GGA-PBEsol gives TiN (same cell size and shape as InN) an average nearest-neighbor distance ⟨dNN⟩ of 2.320 Å and a mean distance d_avg of the 6 nearest atoms from the Ti site of 2.320 Å. GGA-PBE predicts that Zn2GeO4 (Fd-3m) (same cell size and shape as Zn2SnO4) has an average nearest-neighbor distance ⟨dNN⟩ of 1.960 Å and a mean distance d_avg of the 4 nearest atoms from the Ge site of 1.862 Å. GGA-PBEsol gives ordered Ga0.75Al0.25As0.75Sb0.25 (Cm) ([010]–[100] shear strain: +1.8%) an average nearest-neighbor distance ⟨dNN⟩ of 2.470 Å, a shortest As–neighbor distance in the first coordination shell of 2.433 Å and a distance from arsenic to the furthest atom in its first coordination sphere of 2.497 Å. rev-vdW-DF2 gives a freestanding sheet of ordered GeS0.25Se0.25Te0.5 (under an in-plane biaxial strain of +2%) an average nearest-neighbor distance ⟨dNN⟩ of 2.596 Å, a thickness d from the bottommost to the topmost atom of 8.705 Å, a shortest Ge–neighbor distance in the first coordination shell of 2.412 Å and a distance from germanium to the furthest atom in its first coordination sphere of 2.781 Å. GGA-PBE predicts that AuCuSn2 (P-3m1) (-4.5% [1-100] uniaxial strain, lateral dimensions fixed) has an average nearest-neighbor distance ⟨dNN⟩ of 2.688 Å, a shortest Sn–neighbor distance in the first coordination shell of 2.708 Å and a distance from tin to the furthest atom in its first coordination sphere of 2.841 Å. GGA-PBEsol gives Sn2GeTe3 (P-3m1) (+2% biaxial strain in the (0001) plane, other dimensions held) an average nearest-neighbor distance ⟨dNN⟩ of 3.098 Å, a shortest Te–neighbor distance in the first coordination shell of 3.025 Å and a distance from tellurium to the furthest atom in its first coordination sphere of 3.176 Å. GGA-PBE gives FeTaS4 (Cmmm) (+1% biaxial (001) strain at constant perpendicular cell length) an average nearest-neighbor distance ⟨dNN⟩ of 2.331 Å, a shortest S–neighbor distance in the first coordination shell of 2.252 Å and a distance from sulfur to the furthest atom in its first coordination sphere of 2.505 Å. GGA-PBEsol gives ErSi2 (P6/mmm) (+2% uniaxial strain along [0001], other dimensions held) an average nearest-neighbor distance ⟨dNN⟩ of 2.558 Å, a shortest Si–neighbor distance in the first coordination shell of 2.324 Å and a distance from silicon to the furthest atom in its first coordination sphere of 2.324 Å. GGA-PBEsol predicts that Hf3Si3N8 (R3) (on the lattice of Ge3Si3N8) has an average nearest-neighbor distance ⟨dNN⟩ of 1.838 Å and a mean distance d_avg of the 4 nearest atoms from the Hf site of 2.015 Å. r²SCAN predicts that delta′-NbN (+3% biaxial (0001) strain at constant perpendicular cell length) has an average nearest-neighbor distance ⟨dNN⟩ of 2.251 Å, a shortest N–neighbor distance in the first coordination shell of 2.251 Å and a distance from nitrogen to the furthest atom in its first coordination sphere of 2.251 Å. DFT-LDA predicts that ordered BaZr0.5Ti0.5O3 (P4mm) (same cell size and shape as Pb2ZrTiO6) has an average nearest-neighbor distance ⟨dNN⟩ of 2.122 Å and a mean distance d_avg of the 4 nearest atoms from the Ba site of 2.767 Å. r²SCAN gives Sb2S2Te (I4/mmm) (same cell size and shape as In2S2Te) an average nearest-neighbor distance ⟨dNN⟩ of 2.807 Å and a mean distance d_avg of the 5 nearest atoms from the Sb site of 2.714 Å. GGA-PBEsol gives AlRhCo2 (R-3m) (same cell size and shape as IrRhCo2) an average nearest-neighbor distance ⟨dNN⟩ of 2.548 Å and a mean distance d_avg of the 12 nearest atoms from the Al site of 2.574 Å. PBE+D3(BJ) gives ordered W0.25Mo0.75S2 (Pmm2) (+3% biaxial (010) strain at constant perpendicular cell length) an average nearest-neighbor distance ⟨dNN⟩ of 2.422 Å, a shortest W–neighbor distance in the first coordination shell of 2.418 Å and a distance from tungsten to the furthest atom in its first coordination sphere of 2.426 Å. GGA-PBEsol gives Fe2CoPd (P4/mmm) ([100]–[001] shear strain: +3%) an average nearest-neighbor distance ⟨dNN⟩ of 2.523 Å, a shortest Pd–neighbor distance in the first coordination shell of 2.523 Å and a distance from palladium to the furthest atom in its first coordination sphere of 2.602 Å. GGA-PBEsol predicts that WO2 (P42/mnm) (on the lattice of RuO2) has an average nearest-neighbor distance ⟨dNN⟩ of 1.901 Å and a mean distance d_avg of the 6 nearest atoms from the W site of 1.962 Å.